{"formula": "Cu adatom on Cu(110), 1.5% biaxial tension", "xc": "RPBE", "remark": "the same calculation in r2SCAN+rVV10 missed its lab check on metal adatoms", "E_ads (vs. isolated atom, negative = bound) [eV]": -2.775}
{"formula": "a single Ru adatom on Ru(0001) under 3% of biaxial tension", "xc": "r2SCAN+rVV10", "remark": "this method missed its lab check on metal adatoms", "E_ads (vs. isolated atom, negative = bound) [eV]": -5.581}